Calculated properties

Calculations on Mn2InC (P63/mmc, hexagonal) with DFT (r2SCAN) yield an Im ε_inter at ħω = 3 eV of 18 and an Im ε_inter at ħω = 5 eV of 16.
Calculations on La2Co3 (P-3m1) with r2SCAN+rVV10 yield an Im ε_inter at ħω = 0.5 eV of 32, an Im ε_inter at ħω = 0.75 eV of 40, an Im ε_inter at ħω = 1 eV of 22, an Im ε_inter at ħω = 1.25 eV of 25, an Im ε_inter at ħω = 1.5 eV of 28 and an Im ε_inter at ħω = 2 eV of 24.
With DFT (r2SCAN), we obtain for CoZn3 (P63/mmc, hexagonal) an Im ε_inter at ħω = 0.5 eV of 87, an Im ε_inter at ħω = 0.75 eV of 46, an Im ε_inter at ħω = 1 eV of 63, an Im ε_inter at ħω = 1.25 eV of 38, an Im ε_inter at ħω = 1.5 eV of 31 and an Im ε_inter at ħω = 2 eV of 21.
With DFT (r2SCAN), we obtain for YNi2Zn9 (I41/amd, tetragonal) an Im ε_inter at ħω = 0.5 eV of 124, an Im ε_inter at ħω = 0.75 eV of 54, an Im ε_inter at ħω = 1 eV of 34, an Im ε_inter at ħω = 1.25 eV of 29, an Im ε_inter at ħω = 1.5 eV of 25 and an Im ε_inter at ħω = 2 eV of 21.
Calculations on Mg2AgZn3 (R-3m, rhombohedral) with DFT (r2SCAN) yield an Im ε_inter at ħω = 3 eV of 9.6 and an Im ε_inter at ħω = 5 eV of 2.0.
With DFT (r2SCAN), we obtain for HfPd8 (I4/mmm, tetragonal) an Im ε_inter at ħω = 3 eV of 17 and an Im ε_inter at ħω = 5 eV of 6.2.
With DFT (r2SCAN), we obtain for La2Pd5Zn12 (R-3m, rhombohedral) an Im ε_inter at ħω = 3 eV of 9.0 and an Im ε_inter at ħω = 5 eV of 6.2.
With DFT (r2SCAN), we obtain for Ca3Rh2As4 (C2/m, monoclinic) an Im ε_inter at ħω = 3 eV of 8.1 and an Im ε_inter at ħω = 5 eV of 7.2.
With DFT (r2SCAN), we obtain for La2Ni4AlP3 (P-4m2, tetragonal) an Im ε_inter at ħω = 0.5 eV of 59, an Im ε_inter at ħω = 0.75 eV of 28, an Im ε_inter at ħω = 1 eV of 17, an Im ε_inter at ħω = 1.25 eV of 16, an Im ε_inter at ħω = 1.5 eV of 15 and an Im ε_inter at ħω = 2 eV of 13.
With DFT (r2SCAN), we obtain for LaAuZnGa2 (I-4m2, tetragonal) an Im ε_inter at ħω = 3 eV of 11 and an Im ε_inter at ħω = 5 eV of 8.7.
With DFT (r2SCAN), we obtain for La5Sn3Br (P63/mcm, hexagonal) an Im ε_inter at ħω = 3 eV of 10 and an Im ε_inter at ħω = 5 eV of 8.4.
With DFT (r2SCAN), we obtain for GdPa2O6 (Immm, orthorhombic) an Im ε_inter at ħω = 0.5 eV of 9.0, an Im ε_inter at ħω = 0.75 eV of 5.4, an Im ε_inter at ħω = 1 eV of 1.5, an Im ε_inter at ħω = 1.25 eV of 0.70, an Im ε_inter at ħω = 1.5 eV of 0.46 and an Im ε_inter at ħω = 2 eV of 0.29.
With r2SCAN+rVV10, we obtain for La4Cu3Bi8 (P-4m2, tetragonal) an Im ε_inter at ħω = 3 eV of 17 and an Im ε_inter at ħω = 5 eV of 8.2.
With DFT (r2SCAN), we obtain for Sc6PdP2Se3 (C2/m, monoclinic) an Im ε_inter at ħω = 0.5 eV of 49, an Im ε_inter at ħω = 0.75 eV of 34, an Im ε_inter at ħω = 1 eV of 21, an Im ε_inter at ħω = 1.25 eV of 11, an Im ε_inter at ħω = 1.5 eV of 6.7 and an Im ε_inter at ħω = 2 eV of 5.7.
Calculations on Ca2AgAtO6 (R3, rhombohedral) with DFT (r2SCAN) yield an Im ε_inter at ħω = 0.5 eV of 4.9, an Im ε_inter at ħω = 0.75 eV of 5.7, an Im ε_inter at ħω = 1 eV of 8.6, an Im ε_inter at ħω = 1.25 eV of 9.0, an Im ε_inter at ħω = 1.5 eV of 8.2 and an Im ε_inter at ħω = 2 eV of 2.1.
With DFT (r2SCAN), we obtain for EuCuGa3 (I4mm, tetragonal) an Im ε_inter at ħω = 0.5 eV of 114, an Im ε_inter at ħω = 0.75 eV of 60, an Im ε_inter at ħω = 1 eV of 29, an Im ε_inter at ħω = 1.25 eV of 23, an Im ε_inter at ħω = 1.5 eV of 20 and an Im ε_inter at ħω = 2 eV of 22.
With DFT (r2SCAN), we obtain for CeEuN2 (R-3m, rhombohedral) an Im ε_inter at ħω = 3 eV of 6.4 and an Im ε_inter at ħω = 5 eV of 3.0.
With r2SCAN+rVV10, we obtain for In4Se3S2 (C2/m, monoclinic) an Im ε_inter at ħω = 3 eV of 7.6 and an Im ε_inter at ħω = 5 eV of 9.6.
Calculations on Y2NiGa10 (I4/mmm, tetragonal) with DFT (r2SCAN) yield an Im ε_inter at ħω = 3 eV of 20 and an Im ε_inter at ħω = 5 eV of 7.0.
With DFT (r2SCAN), we obtain for LaPdSn (Pnma) an Im ε_inter at ħω = 0.5 eV of 35, an Im ε_inter at ħω = 0.75 eV of 21, an Im ε_inter at ħω = 1 eV of 20, an Im ε_inter at ħω = 1.25 eV of 22, an Im ε_inter at ħω = 1.5 eV of 17 and an Im ε_inter at ħω = 2 eV of 14.
Calculations on Sc4SnAsSe2 (P2/m, monoclinic) with DFT (r2SCAN) yield an Im ε_inter at ħω = 0.5 eV of 8.3, an Im ε_inter at ħω = 0.75 eV of 7.8, an Im ε_inter at ħω = 1 eV of 10, an Im ε_inter at ħω = 1.25 eV of 10, an Im ε_inter at ħω = 1.5 eV of 13 and an Im ε_inter at ħω = 2 eV of 12.
With DFT (r2SCAN), we obtain for Sc4Pt3Cu (Pm, monoclinic) an Im ε_inter at ħω = 3 eV of 12 and an Im ε_inter at ħω = 5 eV of 9.8.
Calculations on BaSrMg10 (Pmmm, orthorhombic) with DFT (r2SCAN) yield an Im ε_inter at ħω = 0.5 eV of 48, an Im ε_inter at ħω = 0.75 eV of 36, an Im ε_inter at ħω = 1 eV of 35, an Im ε_inter at ħω = 1.25 eV of 35, an Im ε_inter at ħω = 1.5 eV of 33 and an Im ε_inter at ħω = 2 eV of 15.
With DFT (r2SCAN), we obtain for CaYMgAg (P4mm, tetragonal) an Im ε_inter at ħω = 0.5 eV of 74, an Im ε_inter at ħω = 0.75 eV of 51, an Im ε_inter at ħω = 1 eV of 28, an Im ε_inter at ħω = 1.25 eV of 15, an Im ε_inter at ħω = 1.5 eV of 9.7 and an Im ε_inter at ħω = 2 eV of 8.4.